Calculated properties

Within r2SCAN meta-GGA, substitutional Ru on the Ti site at the coherent C54 TiSi2(001)/O-terminated α-quartz SiO2(0001) interface (substituting for Ti 1.2 Å from the interface plane, one solute atom per 0.59 nm², matched at 1:1 surface cells, rotated by 0.1°, SiO2 strained by -2.9% and -3.4%, with a the shortest axis and c the longest) (remark: not checked against measurements; an idealized interface, with no sites tried inside the SiO2) is found to have a segregation energy from a substitutional site in bulk TiSi2 (negative if bound) of 0.56 eV.
Mn substituting for Ti at the coincidence interface of C54 TiSi2(001) with Ti-terminated TiN(111) (one solute atom per 1.38 nm², matched at 7:19 surface cells, rotated by 4.2°, TiN strained by -3.1% and -3.6%, with a the shortest axis and c the longest) was studied in RPBE (remark: not checked against measurements; an idealized interface, with no sites tried inside the TiN; the host has moments that may be an artifact; the interface was relaxed in a higher electronic state), where its segregation energy from a substitutional site in bulk TiSi2 (negative if bound) (most stable site) equals -0.87 eV.
Within r2SCAN meta-GGA, Zr-for-Ti substitution at the (113) twin interface in TiSi2 with the C54 structure (substituting for Ti 1.2 Å from the boundary plane, one solute atom per 0.72 nm², with a the shortest axis and c the longest) (remark: not checked against measurements) is found to have a segregation energy from a substitutional site in bulk TiSi2 (negative if bound) of -0.33 eV.